CrTiP3O12 in P1
functional: hybrid DFT (HSE06)
theoretical minimum direct band gap: 1.04 eV

AmNa8Si6O18 in R-3m
functional: DFT (r2SCAN)
6d-projected electron count per Am site in the occupied bands: 1.4
americium 6d band centre (filled states only, valence band top at zero): -4.04 eV
5f-projected electron count per Am site in the occupied bands: 5.8
americium 5f band centre (filled states only, valence band top at zero): -1.36 eV
3p-projected electron count per Si site in the occupied bands: 0.9
silicon 3p band centre (filled states only, valence band top at zero): -5.03 eV

CrHgCl2 in C2/m
functional: r2SCAN+U+rVV10
absolute value of the spin moment μ_S at the Cr site (SOC included): 3.28 μ_B

TiSrGe2O7 in C2
functional: DFT (r2SCAN)
electron effective mass along an axis tilted 14 degrees from [101]: 4.4 m0
electron effective mass along an axis tilted 8 degrees from [10−1]: 8.4 m0
electron effective mass along b: 28 m0